DFT results

crystal & case & method & remark & log₁₀ of the Arrhenius prefactor for the surface reaction starting from the adsorbed state, in s⁻¹, at 250 °C & log10 k$_{fwd}$ (k$_{fwd}$ in s⁻¹, adsorbed reactant) at 250 °C \\
\hline
methylated a-SiO$_{2}$ (SiOCH model) with 2.8 Si-CH$_{3}$ and 1.4 OH per nm² & reaction [C4H7O2]* + Ru(tmm)(CO)3 → [C4H7O2]Ru(tmm)(CO)2* + CO (Ru(tmm)(CO)3 = tricarbonyl(trimethylenemethane)ruthenium) at a full inhibitor layer of butanoic acid (bound by nPrCOOH + OH* → C4H7O2* + H2O; 0.7 per nm²), at a gas pressure of 10 Pa, in a 1.45 nm² simulation cell & transition-state theory on r²SCAN+rVV10 & not checked against measurements; an unconfirmed saddle; one patch of a glass that a learned potential made; the slab may have a lower form; with estimated vibrations & 13.1 & -5.8 \\